{"formula": "tetragonal HfZrTiGeO8", "sg": "I-4", "xc": "LDA", "remark": "doubtful: it includes the strain energy of another functional's geometry", "HfZrGe2O8–HfZrTi2O8 mixing energy (I-4 endmembers as reference) [meV atom⁻¹]": -9.336}